According to DFT-PBEsol, monoclinic Cr1 Ir2 in C2/m has a compression modulus of 356 GPa.
At the DFT-HSE06 level, rhombohedral In1 Sc1 Te2 in R3̄m shows a compression modulus of 34 GPa.
At the HSE06+D3 level, triclinic Br6 Pd1 S2 in P1̄ (in the unit cell of PdSe₂Br₆) shows a compression modulus of 4 GPa.
At the SevenNet-l3i5 (machine-learned potential) level, rhombohedral C1 Ta1 Ti1 in R3m shows a compression modulus of 165 GPa.
At the PET-OMat-S (machine-learned potential) level, Mg3Y2Lu2Co2 in C2/m (C2/m order with 75% unlike pairs) shows a compression modulus of 46 GPa.
At the rVV10 level, tetragonal silicon(IV) sulfide in P4₂/nmc shows a compression modulus of 37 GPa.
At the rVV10 level, trigonal Cu1 Ga2 S4 in P3̄m1 (in the unit cell of CrGa₂S₄) shows a compression modulus of 41 GPa.
At the PET-OMat-S (machine-learned potential) level, Ti3Ni4 in I4/mmm shows a compression modulus of 152 GPa.
At the SG4 level, cubic Ge1 Ti3 in Pm3̄n shows a compression modulus of 134 GPa.
According to MACE-MPA-0 (machine-learned potential), trigonal Hg2 Mn6 S7 Se1 in P3m1 (remark: not the ground state) has a compression modulus of 41 GPa.
At the HISS level, PdH2 in Fm-3m shows a compression modulus of 172 GPa.
According to vdW-DF-C09, cubic Cl6 Rb2 Se1 in Fm3̄m has a compression modulus of 21 GPa.
At the MACE-MPA-0 (machine-learned potential) level, rhombohedral Au1 In1 O2 in R3̄m shows a compression modulus of 108 GPa.
At the PET-OMat-S (machine-learned potential) level, tetragonal N1 Sc4 Si2 in I4/mmm shows a compression modulus of 98 GPa.
At the DFT-PBEsol level, orthorhombic Ge1 In1 Sc1 in Cmcm shows a compression modulus of 77 GPa.
At the PET-MAD-S 1.6+D3(BJ) (machine-learned potential) level, trigonal H2 La2 S1 Te1 in P3̄m1 shows a compression modulus of 72 GPa.
According to DFT-PBEsol, Ga2CS in I-42d (on the lattice of Al2CS) has a compression modulus of 128 GPa.
At the DFT-PBEsol level, monoclinic C3 Ta2 Zr2 in C2/m shows a compression modulus of 230 GPa.
According to PET-MAD-S 1.6 (machine-learned potential), tetragonal Cu2 Pt1 Sc2 in I4/mmm has a compression modulus of 113 GPa.
At the MACE-MPA-0+D3(BJ) (machine-learned potential) level, SbSeBr in P63mc (on the lattice of SbSeCl) shows a compression modulus of 25 GPa.
According to DFT-PBEsol, orthorhombic Al4 Cu1 Ir2 Ni1 in Amm2 has a compression modulus of 195 GPa.
According to MACE-MPA-0 (machine-learned potential), NaCaIrH6 in P4/nmm has a compression modulus of 44 GPa.
At the DFT-PBEsol level, monoclinic Al2 Pd1 Sr1 in P2₁/m (remark: doubtful: it relaxed to a cell whose proportions differ from the given one's by over 8%) shows a compression modulus of 57 GPa.
According to DFT-PBEsol, tetragonal Hf1 Pt2 in I4/mmm has a compression modulus of 218 GPa.